{"formula": "monoclinic ordered Mg₀.₇₅Zn₀.₂₅O(111̄)", "sg": "No. 8", "case": "MgZnO₂-terminated, with Mg₂O₂ beneath, from the bulk band edges", "xc": "hybrid DFT (HSE06)", "ionization potential [eV]": 6.92}